Calculated properties

scalar-relativistic MP2 run on neutral Al atom interacting with a neutral Co atom in vacuum, zero of energy at infinitely separated atoms, lowest electronic state obtained (remark: not checked against measurements) finished: interaction energy ΔE_int at 0.45 Å = 950.3 eV, interaction energy ΔE_int at 0.5 Å = 699.5 eV, interaction energy ΔE_int at 0.6 Å = 403.7 eV, interaction energy ΔE_int at 0.7 Å = 245.6 eV, interaction energy ΔE_int at 0.8 Å = 147.4 eV, interaction energy ΔE_int at 0.9 Å = 87.18 eV
scalar-relativistic r2SCAN run on isolated V⁰–V⁰ atom pair, zero of energy at infinitely separated atoms, lowest electronic state obtained (remark: not checked against measurements; r2SCAN's free V atom has a configuration that isn't the lowest in CCSD(T)) finished: interaction energy ΔE_int at 0.8 Å = 155.3 eV, interaction energy ΔE_int at 0.9 Å = 88.27 eV, interaction energy ΔE_int at 1 Å = 50.53 eV, interaction energy ΔE_int at 1.1 Å = 28.00 eV, interaction energy ΔE_int at 1.2 Å = 14.34 eV, interaction energy ΔE_int at 1.3 Å = 6.230 eV
scalar-relativistic Hartree-Fock run on an isolated pair of neutral B and O atoms, lowest electronic state found, relative to the separate atoms (remark: not checked against measurements) finished: interaction energy ΔE_int at 0.6 Å = 69.98 eV, interaction energy ΔE_int at 0.7 Å = 32.89 eV, interaction energy ΔE_int at 0.8 Å = 12.54 eV, interaction energy ΔE_int at 0.9 Å = 1.846 eV, interaction energy ΔE_int at 1 Å = -3.350 eV
scalar-relativistic MP2 run on neutral Cr atom interacting with a neutral Cu atom in vacuum, zero of energy at infinitely separated atoms, lowest electronic state obtained (remark: not checked against measurements) finished: interaction energy ΔE_int at 0.6 Å = 597.0 eV, interaction energy ΔE_int at 0.7 Å = 334.6 eV, interaction energy ΔE_int at 0.8 Å = 198.9 eV, interaction energy ΔE_int at 0.9 Å = 121.5 eV, interaction energy ΔE_int at 1.2 Å = 29.06 eV, interaction energy ΔE_int at 1.3 Å = 18.56 eV